Relaxed structures from a DFT study of Al on Si's site at the perfect screw dislocation in SiC (F-43m)

They can include metastable forms and reference structures, such as a clean host or a free molecule. Learned potentials proposed many of the starting structures, and made any amorphous part.

The defect in the dipole's cell (AlC288Si287, net moment 1 μB), relaxed in r2SCAN:
576
Lattice="16.3671 -15.1168 1.5399 15.8743 15.1168 -1.5401 0 0 12.3218" pbc="T T T"
Si 23.153 7.872 -0.749
C 10.641 7.187 -0.561
C 21.36 7.277 -0.593
Si 10.643 5.304 -0.514
Si 12.422 7.83 -0.459
Si 19.55 10.426 -0.46
C 14.235 4.708 -0.38
C 19.581 4.764 -0.442
Si 16.011 5.357 -0.378
C 16 7.244 -0.409
Si 17.779 7.892 -0.44
C 12.419 9.715 -0.429
C 17.769 9.78 -0.397
Si 14.192 10.365 -0.362
Si 14.264 2.821 -0.273
C 14.174 12.251 -0.251
Si 15.936 12.91 -0.221
C 10.923 -0.392 0.048
Si 31.342 0.307 0.019
C 15.88 14.796 -0.027
Si 4.422 0.369 0.068
C 19.706 -2.835 0.292
Si 10.876 -2.281 0.296
C 4.373 2.249 0.298
Si 27.687 2.783 0.323
Al 21.553 -2.141 0.446
C 25.908 2.122 0.411
C 9.127 -2.99 0.523
Si 6.147 2.868 0.505
Si 9.094 -4.818 0.6
C 6.143 4.754 0.586
C 23.403 -5.348 0.677
Si 24.063 5.348 0.692
C 24.064 7.234 0.737
C 7.283 -5.361 0.84
Si 7.937 5.337 0.82
C 7.943 7.225 0.779
Si 25.186 -4.742 0.919
C 22.26 4.787 0.918
Si 9.736 7.827 0.935
C 25.174 -2.82 0.996
Si 22.259 2.926 0.991
Si 20.463 7.907 0.986
C 20.459 9.798 1.034
Si 5.421 -2.136 1.144
C 8.27 -0.462 1.121
C 9.805 2.143 1.077
C 11.552 4.683 1.07
Si 13.331 5.326 1.135
Si 18.684 5.384 1.108
C 13.321 7.213 1.099
C 18.679 7.271 1.083
Si 15.1 7.86 1.132
Si 11.517 10.343 1.098
C 3.649 -2.799 1.201
Si 26.958 -2.249 1.22
C 20.49 2.263 1.209
Si 11.576 2.794 1.179
C 16.909 4.737 1.171
C 15.089 9.747 1.17
Si 16.864 10.397 1.17
C 15.165 2.194 1.304
Si 16.931 2.849 1.277
C 16.837 12.284 1.284
Si 20.487 0.361 1.426
C 26.853 -0.373 1.458
C 18.752 -0.294 1.524
Si 1.752 0.34 1.549
Si 9.947 0.265 1.462
Si 15.226 0.306 1.508
Si 28.655 0.281 1.546
C 13.473 -0.351 1.556
C 5.317 -0.256 1.576
C 15.41 -12.923 1.748
Si 13.517 -2.236 1.747
Si 17.176 -12.267 1.772
C 17.071 -2.835 1.771
Si 18.843 -2.185 1.77
C 28.602 2.163 1.808
Si 3.474 2.875 1.841
C 17.154 -10.38 1.878
Si 13.574 -9.794 1.915
Si 18.93 -9.734 1.942
Si 15.344 -7.259 1.919
C 15.332 -5.372 1.883
Si 17.108 -4.722 1.881
C 11.753 -2.888 1.852
C 11.793 -10.44 1.98
C 13.565 -7.906 1.954
C 18.925 -7.848 1.968
C 20.709 -5.317 2.018
Si 11.763 -4.773 1.957
Si 8.18 -2.249 2.009
Si 9.984 -7.285 2.12
Si 20.708 -7.205 2.067
C 9.984 -5.406 2.121
C 22.579 -2.843 2.134
Si 6.997 0.444 2.106
C 7.053 2.308 2.098
Si 24.98 2.803 2.093
Si 22.512 -4.706 2.176
C 24.98 4.695 2.159
Si 23.155 7.879 2.331
Si 6.376 -4.695 2.443
C 8.858 4.695 2.434
C 26.106 -5.41 2.476
C 6.385 -2.793 2.538
Si 23.124 0.434 2.472
C 23.175 2.303 2.487
Si 8.859 2.803 2.497
Si 21.363 5.394 2.499
C 10.637 7.204 2.521
C 21.362 7.278 2.492
Si 24.317 -2.267 2.609
C 19.582 4.763 2.641
Si 10.645 5.314 2.567
Si 12.42 7.836 2.621
Si 17.777 7.889 2.641
Si 19.548 10.42 2.62
C 27.877 -2.888 2.743
Si 19.595 2.877 2.748
C 14.231 4.703 2.7
Si 16.008 5.353 2.703
C 15.998 7.241 2.671
C 12.412 9.723 2.652
C 17.768 9.776 2.682
Si 14.188 10.369 2.719
Si 2.728 -2.175 2.807
Si 29.64 -2.235 2.846
C 12.481 2.16 2.782
C 17.831 2.225 2.837
Si 14.256 2.814 2.808
C 14.164 12.257 2.831
Si 15.93 12.912 2.861
C 21.442 -0.269 2.995
C 29.595 -0.35 3.034
Si 12.534 0.278 3.045
Si 17.875 0.336 3.034
C 10.731 -0.376 3.134
C 2.63 -0.292 3.057
C 16.127 -0.321 3.075
Si 26.069 0.265 3.131
Si 31.346 0.308 3.08
Si 4.365 0.36 3.141
C 15.867 14.798 3.057
C 18.076 -12.891 3.29
Si 14.502 -12.3 3.321
C 14.416 -2.866 3.304
Si 16.178 -2.208 3.273
C 14.477 -10.412 3.431
Si 16.254 -9.761 3.427
C 18.016 -5.338 3.449
Si 14.438 -4.751 3.415
C 19.778 -2.802 3.384
Si 10.833 -2.252 3.376
C 4.371 2.25 3.38
Si 27.697 2.796 3.413
C 19.827 -10.359 3.489
C 16.245 -7.874 3.46
Si 12.669 -7.285 3.512
Si 18.024 -7.227 3.49
C 12.664 -5.401 3.483
Si 19.799 -4.693 3.511
Si 21.559 -2.151 3.456
C 24.396 -0.467 3.47
C 25.926 2.144 3.515
Si 10.893 -9.807 3.566
Si 21.606 -9.728 3.63
C 10.889 -7.925 3.615
C 21.607 -7.848 3.641
C 9.045 -2.819 3.599
Si 6.136 2.922 3.596
Si 9.064 -4.743 3.678
C 6.138 4.782 3.674
Si 23.402 -7.258 3.81
C 23.413 -5.384 3.771
Si 24.058 5.34 3.771
C 24.062 7.229 3.814
C 7.279 -5.345 3.921
Si 7.942 5.34 3.905
C 7.946 7.224 3.866
Si 25.219 -4.826 4.002
C 22.264 4.754 4.003
Si 9.738 7.824 4.036
C 25.264 -2.997 4.086
Si 22.27 2.865 4.079
Si 20.458 7.905 4.066
C 20.452 9.791 4.116
Si 5.422 -2.158 4.222
C 9.785 2.116 4.179
C 11.546 4.673 4.151
Si 13.328 5.321 4.215
Si 18.682 5.382 4.189
C 13.32 7.211 4.177
C 18.676 7.269 4.163
Si 15.099 7.859 4.212
C 15.089 9.747 4.248
Si 11.517 10.338 4.192
Si 16.865 10.399 4.249
C 3.648 -2.81 4.279
Si 27.003 -2.282 4.304
C 20.496 2.245 4.285
Si 11.566 2.78 4.267
C 16.907 4.735 4.251
C 15.164 2.193 4.382
Si 16.93 2.848 4.357
C 16.839 12.287 4.362
C 27.046 -0.393 4.545
Si 20.546 0.361 4.508
C 13.471 -0.354 4.604
C 5.259 -0.291 4.633
C 18.782 -0.288 4.603
Si 1.749 0.34 4.64
Si 15.221 0.305 4.57
Si 28.739 0.279 4.63
Si 6.978 0.417 4.623
Si 9.9 0.24 4.72
C 15.411 -12.922 4.825
Si 17.177 -12.267 4.85
C 17.088 -2.831 4.849
Si 13.513 -2.24 4.816
C 11.748 -2.895 4.909
Si 18.857 -2.172 4.86
C 28.621 2.163 4.888
Si 3.473 2.875 4.925
C 17.154 -10.381 4.958
Si 13.577 -9.789 4.998
Si 18.93 -9.735 5.021
C 13.568 -7.902 5.037
C 18.923 -7.85 5.048
Si 15.347 -7.255 5.001
C 15.337 -5.368 4.965
Si 11.761 -4.778 5.026
Si 17.114 -4.719 4.963
C 11.798 -10.433 5.065
Si 20.706 -7.216 5.145
C 20.701 -5.33 5.098
C 22.495 -2.829 5.134
C 24.387 -0.473 5.148
Si 9.981 -7.289 5.182
C 9.981 -5.409 5.17
Si 22.491 -4.716 5.231
C 7.042 2.239 5.157
Si 24.96 2.798 5.176
C 24.97 4.693 5.241
Si 8.173 -2.301 5.266
Si 23.152 7.87 5.411
Si 6.366 -4.709 5.532
Si 24.299 -2.303 5.496
C 8.85 4.686 5.514
C 26.107 -5.414 5.592
C 6.366 -2.821 5.641
C 8.263 -0.471 5.607
C 23.164 2.241 5.592
Si 8.839 2.794 5.576
Si 10.643 5.302 5.648
Si 21.36 5.394 5.569
C 10.642 7.186 5.602
C 21.359 7.275 5.568
C 19.581 4.758 5.717
Si 12.422 7.828 5.703
Si 17.778 7.892 5.721
C 12.419 9.714 5.734
Si 19.55 10.426 5.7
Si 19.596 2.872 5.821
C 14.235 4.707 5.78
Si 16.01 5.356 5.783
C 16 7.244 5.752
C 17.769 9.78 5.763
Si 14.192 10.365 5.801
C 27.876 -2.896 5.85
Si 2.732 -2.17 5.886
Si 29.637 -2.239 5.94
C 12.499 2.163 5.863
C 17.828 2.224 5.915
Si 14.263 2.82 5.888
C 14.173 12.25 5.912
Si 15.936 12.911 5.941
Si 26.023 0.241 6.032
C 29.594 -0.353 6.148
C 2.66 -0.286 6.141
C 21.38 -0.291 6.11
Si 12.617 0.278 6.123
Si 17.871 0.337 6.106
Si 23.099 0.418 6.125
C 15.88 14.796 6.134
C 10.922 -0.393 6.209
C 16.113 -0.32 6.151
Si 31.343 0.307 6.179
Si 4.422 0.369 6.229
Si 16.178 -2.206 6.35
C 18.074 -12.891 6.371
Si 14.51 -12.295 6.403
C 14.41 -2.861 6.382
C 14.482 -10.409 6.512
Si 16.256 -9.76 6.508
C 16.246 -7.874 6.541
C 18.016 -5.341 6.53
Si 14.434 -4.748 6.495
C 19.771 -2.81 6.471
Si 10.875 -2.281 6.457
Si 21.542 -2.156 6.537
C 4.373 2.249 6.459
Si 27.687 2.782 6.484
C 19.827 -10.356 6.571
Si 10.886 -9.804 6.647
Si 12.665 -7.281 6.593
Si 18.025 -7.227 6.571
C 12.657 -5.394 6.564
Si 19.796 -4.697 6.593
C 25.907 2.118 6.573
Si 21.606 -9.72 6.721
C 10.88 -7.913 6.696
C 21.608 -7.838 6.726
C 9.126 -2.991 6.684
Si 6.147 2.867 6.666
C 6.142 4.754 6.747
C 23.403 -5.349 6.841
Si 9.093 -4.818 6.761
Si 23.402 -7.242 6.888
Si 24.062 5.347 6.853
C 7.943 7.225 6.94
C 24.064 7.233 6.898
C 7.283 -5.362 7.001
Si 7.937 5.335 6.982
Si 25.187 -4.745 7.082
C 22.259 4.785 7.078
Si 9.737 7.825 7.098
Si 20.462 7.907 7.145
C 25.169 -2.822 7.161
C 9.805 2.143 7.238
Si 22.257 2.925 7.152
C 11.552 4.682 7.232
C 18.679 7.272 7.242
C 20.459 9.798 7.194
Si 5.421 -2.136 7.304
C 8.27 -0.462 7.282
Si 11.576 2.794 7.341
C 16.909 4.736 7.331
Si 13.332 5.325 7.296
Si 18.684 5.384 7.266
C 13.322 7.212 7.26
Si 15.1 7.86 7.293
C 15.09 9.747 7.331
Si 11.518 10.342 7.261
Si 16.865 10.397 7.331
C 3.649 -2.799 7.362
Si 26.956 -2.251 7.381
C 20.492 2.252 7.366
Si 16.931 2.848 7.438
C 16.837 12.284 7.445
C 15.164 2.193 7.464
C 26.854 -0.375 7.62
Si 9.947 0.265 7.624
Si 20.485 0.361 7.603
C 13.472 -0.351 7.716
C 5.317 -0.256 7.737
C 18.751 -0.292 7.689
Si 1.752 0.34 7.71
Si 15.225 0.306 7.669
Si 28.656 0.28 7.706
C 15.411 -12.922 7.908
Si 17.176 -12.266 7.932
C 17.083 -2.833 7.927
Si 13.517 -2.237 7.907
Si 18.849 -2.175 7.946
C 17.154 -10.379 8.039
C 15.335 -5.37 8.043
Si 17.111 -4.72 8.043
C 11.752 -2.888 8.011
C 28.602 2.162 7.969
Si 3.474 2.875 8.002
C 11.792 -10.441 8.141
Si 13.574 -9.794 8.076
Si 18.93 -9.733 8.102
C 13.566 -7.906 8.115
C 18.925 -7.846 8.129
Si 15.345 -7.257 8.08
Si 11.763 -4.773 8.118
Si 20.708 -7.207 8.229
C 20.706 -5.317 8.181
C 22.508 -2.789 8.214
Si 8.18 -2.25 8.17
Si 9.983 -7.286 8.281
C 9.984 -5.407 8.281
Si 22.496 -4.694 8.317
Si 6.997 0.444 8.267
C 7.053 2.308 8.259
Si 24.981 2.805 8.254
C 24.98 4.697 8.32
Si 23.155 7.881 8.492
C 26.105 -5.41 8.638
Si 6.376 -4.695 8.604
Si 23.118 0.447 8.643
C 23.175 2.311 8.649
C 8.858 4.695 8.595
C 6.384 -2.793 8.699
Si 24.3 -2.248 8.749
Si 8.859 2.803 8.658
Si 10.645 5.314 8.728
Si 21.362 5.396 8.659
C 10.637 7.204 8.682
C 21.362 7.28 8.652
C 19.581 4.767 8.797
C 15.999 7.241 8.832
Si 12.421 7.835 8.783
Si 17.778 7.889 8.801
C 12.413 9.722 8.813
C 17.768 9.776 8.843
Si 19.548 10.42 8.78
C 27.874 -2.89 8.904
C 12.481 2.159 8.943
Si 19.594 2.884 8.902
C 14.232 4.702 8.861
Si 16.009 5.353 8.864
Si 14.189 10.369 8.88
Si 2.728 -2.175 8.968
Si 29.641 -2.235 9.008
C 17.829 2.227 8.997
Si 14.256 2.814 8.97
C 14.164 12.256 8.992
Si 15.931 12.912 9.022
C 29.594 -0.35 9.196
C 2.63 -0.292 9.217
C 16.124 -0.321 9.234
C 21.438 -0.251 9.166
Si 12.534 0.278 9.206
Si 17.872 0.338 9.199
Si 31.346 0.308 9.242
C 15.867 14.798 9.218
C 10.731 -0.376 9.294
Si 26.069 0.268 9.289
Si 4.365 0.36 9.302
Si 16.178 -2.208 9.431
C 18.076 -12.891 9.45
Si 14.502 -12.3 9.482
C 14.415 -2.866 9.461
C 19.772 -2.798 9.55
Si 10.833 -2.252 9.536
C 4.371 2.25 9.54
C 14.477 -10.412 9.592
Si 16.254 -9.761 9.588
C 16.245 -7.874 9.621
C 12.664 -5.4 9.643
C 18.016 -5.338 9.611
Si 14.437 -4.751 9.575
Si 21.543 -2.129 9.625
C 24.394 -0.46 9.627
Si 27.697 2.797 9.574
C 19.827 -10.358 9.65
Si 10.893 -9.807 9.727
Si 12.669 -7.285 9.673
Si 18.024 -7.226 9.653
Si 19.797 -4.688 9.676
C 25.927 2.147 9.675
Si 21.606 -9.728 9.792
C 10.889 -7.924 9.776
C 21.606 -7.847 9.802
Si 9.064 -4.742 9.839
C 9.044 -2.819 9.76
Si 6.136 2.923 9.757
C 6.138 4.783 9.834
C 23.407 -5.369 9.915
Si 24.059 5.344 9.932
Si 23.397 -7.254 9.967
C 7.944 7.23 10.023
C 24.063 7.232 9.974
C 7.279 -5.344 10.082
Si 7.941 5.343 10.064
Si 25.214 -4.819 10.162
C 25.253 -2.989 10.229
Si 22.269 2.876 10.241
C 22.265 4.762 10.163
Si 9.737 7.828 10.195
Si 20.459 7.906 10.227
C 9.785 2.116 10.34
C 11.546 4.673 10.312
Si 18.683 5.384 10.348
C 13.32 7.21 10.338
C 18.677 7.27 10.324
C 20.452 9.792 10.277
C 3.649 -2.81 10.44
Si 5.423 -2.158 10.383
C 20.491 2.268 10.437
Si 11.567 2.78 10.428
C 16.908 4.737 10.412
Si 13.329 5.321 10.376
Si 15.1 7.859 10.373
C 15.09 9.747 10.409
Si 11.517 10.339 10.351
Si 16.866 10.398 10.409
Si 27.003 -2.275 10.464
C 15.164 2.193 10.543
Si 16.93 2.849 10.517
C 16.84 12.286 10.522
C 27.044 -0.39 10.705
Si 15.221 0.305 10.731
Si 20.536 0.39 10.674
C 13.47 -0.354 10.765
C 5.259 -0.291 10.794
C 18.777 -0.285 10.761
Si 1.749 0.34 10.801
Si 28.739 0.281 10.791
Si 6.979 0.417 10.784
Si 9.901 0.24 10.881
C 15.41 -12.923 10.985
Si 17.176 -12.268 11.011
C 17.075 -2.83 11.002
Si 13.513 -2.24 10.975
Si 18.849 -2.176 11.035
C 28.62 2.164 11.049
C 17.154 -10.382 11.119
C 15.334 -5.37 11.125
Si 17.11 -4.718 11.126
C 11.749 -2.895 11.069
Si 3.473 2.875 11.086
C 11.799 -10.432 11.225
Si 13.577 -9.789 11.159
Si 18.929 -9.736 11.182
C 13.567 -7.903 11.198
C 18.922 -7.852 11.209
Si 15.345 -7.256 11.162
Si 11.761 -4.777 11.186
C 22.532 -2.835 11.2
Si 9.982 -7.287 11.343
Si 20.704 -7.215 11.308
C 9.981 -5.408 11.33
C 20.697 -5.33 11.258
C 24.386 -0.462 11.3
C 7.042 2.24 11.317
Si 24.964 2.808 11.337
Si 22.481 -4.705 11.393
Si 8.174 -2.301 11.427
C 24.974 4.701 11.402
C 26.104 -5.41 11.749
Si 6.366 -4.709 11.693
Si 24.294 -2.288 11.66
C 23.175 2.26 11.748
Si 8.839 2.795 11.736
C 8.85 4.688 11.673
Si 21.36 5.397 11.731
C 6.366 -2.821 11.802
C 8.263 -0.471 11.768
C 27.874 -2.894 12.007
Si 2.733 -2.17 12.047
C 12.499 2.163 12.025
Si 19.594 2.879 11.982
Si 29.637 -2.238 12.1
C 17.827 2.227 12.077
C 21.376 -0.204 12.229
Si 26.021 0.248 12.195
C 29.593 -0.353 12.309
C 2.66 -0.286 12.302
C 16.111 -0.32 12.312
Si 12.617 0.278 12.284
Si 17.87 0.338 12.264
Si 23.091 0.436 12.271
C 18.074 -12.891 12.532
C 14.407 -2.861 12.543
Si 16.174 -2.207 12.509
Si 14.509 -12.296 12.563
C 14.481 -10.411 12.673
C 19.827 -10.357 12.732
Si 16.254 -9.762 12.669
C 16.242 -7.879 12.702
Si 18.019 -7.232 12.733
C 12.656 -5.394 12.725
C 18.006 -5.354 12.691
Si 14.433 -4.748 12.655
Si 10.888 -9.801 12.808
Si 12.665 -7.28 12.754
Si 19.781 -4.69 12.753
Si 21.606 -9.719 12.882
C 10.881 -7.91 12.856
C 21.608 -7.838 12.886
Si 23.401 -7.239 13.048
